DFT results

We ran r2SCAN meta-GGA on Ba2NbO4 [P21/c, monoclinic] and found that its energy above hull is 91 meV/atom and its cohesive energy is 6.06 eV/atom.
We ran r2SCAN meta-GGA on the 197Au Mössbauer spectrum of CuAuZn3 [Cmcm] and found that its quadrupole splitting (Au) is 0.37 mm/s, its field gradient Vzz (Au) is 3.50 ×10²¹ V/m² and its field gradient's asymmetry (Au) is 0.05.
When CrSiS3 [R-3, rhombohedral] is calculated with r2SCAN + SOC, the magnetic anisotropy energy is 0.0074 meV per magnetic atom.
We ran HSE06 hybrid DFT on a Ge interstitial in lonsdaleite Ge and found that its transition level above valence band (+2/0) is 0.00 eV and its transition level below conduction band (+2/0) is 0.39 eV.